{"formula": "delta-TaNi3", "case": "(100) facet, film 4.2 angstroms in thickness", "xc": "GGA-PBE", "remark": "doubtful", "density of electronic states g(E) within roughly 0.2 eV on either side of the Fermi level [states/eV per atom]": 0.757}